Computed values

Compound, Case, Theory, Remark, Result
the gas-phase dissociative electron attachment e⁻ + Hnacnac → CH3NC(CH3)CHCCH3⁻ + NHMe, "parent molecule: N,N'-dimethyl-2,4-pentanediimine (enamine)", ωB97M-V//ωB97X-D3(BJ), not checked against measurements, thermochemical threshold E_th(0 K) 3.16 eV
the reaction Ru(cyclo[C(CH(CH3)2)CHCHC(CH2)CHCH])(tmm)* → Ru(tmm)* + cyclo[C(CH(CH3)2)CHCHC(CH2)CHCH]* on Ru(0001), tmm: trimethylenemethane, harmonic transition-state theory on rev-vdW-DF2, "this method missed its lab check on barriers; close to its periodic image, so may depend on the cell's size; the barrier may be too low, as DFT didn't follow the whole path", "log10 of the rate constant of the forward reaction in s⁻¹ at 200 °C 4.3; log10 of the rate constant of the forward reaction in s⁻¹ at 300 °C 5.7; log10 of the rate constant of the forward reaction in s⁻¹ at 400 °C 6.6; log₁₀(k_−1/s⁻¹), reverse step, per site with θ = 1 for each reacting adsorbate, T = 300 °C 3.7"
formation of cyclo[CH2CH2CH2CH2CH2CH]* and H* from cyclo[CH2CH2CH2CH2CH2CH2]* on the Mo(110) facet, -, RPBE//rev-vdW-DF2, "the reactant is unbound in this method, so this means little", reaction barrier measured from the adsorbed reactant 0.97 eV
aqueous oxidation of the Si-P bond of SiH2(OH)-PH2 (a cluster model of phosphorus-doped silicon) by peracetic acid, "3 further explicit waters, etchant at 1 mol/L, multistep oxidation", ωB97M-V/SMD//B3LYP-D4, "this method missed its lab check; no saddle was found, so a constrained structure stands in for it", electronic energy of the third transition state (Si–O bond breaking with hydrogen transfer) with respect to the isolated reactants -318.1 kJ/mol
gaseous Ti(OiPr), name: isopropoxotitanium, ωB97X-D3(BJ), a ground state's spin is unsure, Ti–O interatomic distance 1.827 Å
gas-phase silylation Ta((CH3)3CN)(N(CH3)2)3 + Si2H6 → Ta((CH3)3CN)(N(CH3)2)2(SiH3) + SiH3N(CH3)2, -, r²SCAN-D4//ωB97X-D3(BJ), not checked against measurements, activation enthalpy at 298 K relative to the separated reactants on the singlet surface 52.8 kJ/mol
fourth transition state in the aqueous cleavage of the Si-N bond of SiF3-NH2 (a cluster model of silicon nitride) by water, "3 further explicit waters, in pure water, associative path; at this point: Si-N breaks", B3LYP-D4/C-PCM, -, Si-N bond distance (bond to the leaving group) 2.859 Å; absolute value of the imaginary frequency 156 1/cm
"a-InGaZnO4 (low density, 5.53 g/cc)", "In atom (bonded to 5 O and 1 H; to 5 O without the defect; 2.11 Å from the defect) at an O vacancy holding two H (charge 0; as two H on metals; the missing O was bonded to 3 In and 1 Ga; nearest metals Ga at 1.9 Å, In at 2.3 Å, In at 2.4 Å, In at 2.8 Å and In at 3.6 Å)", r²SCAN, "such values missed their lab check, which had only other elements; a learned potential made the glass; includes a lasting rearrangement of the glass", ¹¹⁵In NQCC (C_Q) 272 MHz; EFG asymmetry parameter η 0.60
amorphous Si3N4 with 4.3 NH2 and 4.3 NH per nm², "bis(2,4-dimethylpentadienyl)ruthenium adsorbed on a full inhibitor layer of acetylacetone (enol) (bound by Hacac + NH2* → C5H7O2* + NH3; 3.4 per nm²), 1.16 nm² cell", ωB97M-V//r²SCAN+rVV10, not checked against measurements; one patch of a glass that a learned potential made; the slab has a lower form, "molecular adsorption energy, E(surface + molecule) − E(surface) − E(molecule) -0.80 eV"
additional F atom in a-Mo2C, "in one cell, at the highest saddle of the easiest endless path, with nearby atoms Mo 2.04, Mo 2.12, Mo 2.28, C 2.30, Mo 2.50, Mo 2.58 Å away, without zero-point energy", r²SCAN, "not checked against measurements; a site's energy may be too low, if the glass itself settled; a most stable site has a host atom moved to another place, and a lower one may have been missed; for H in metallic glasses such barriers are mostly above the measured ones; a learned potential made the glass", activation energy of the diffusion coefficient 2.36 eV
*CHCHC(CHC)CHCH → *CHCHC(CHC)CHC + *H over Ni(111), -, RPBE//rev-vdW-DF2, -, reaction barrier measured from the adsorbed reactant 0.63 eV
"Si(100)-(2×1), with one H on each dimer atom", "reaction Si-H* + HfCp(OMe)3 → Si-OMe* + HfH(C5H5)(OMe)2 (HfCp(OMe)3 = (cyclopentadienyl)trimethoxohafnium), 1.18 nm² cell, gas at 10 Pa", transition-state theory on rev-vdW-DF2//r²SCAN+rVV10, this method missed its lab check on sticking probabilities; the saddle covers only part of the step, "lg(r_net / s⁻¹) per site, competing pathways excluded, T = 150 °C -6.7; lg(r_net / s⁻¹) per site, competing pathways excluded, T = 250 °C -6.2; lg(r_net / s⁻¹) per site, competing pathways excluded, T = 350 °C -5.8; lg(r_net / s⁻¹) per site, competing pathways excluded, T = 450 °C -5.6"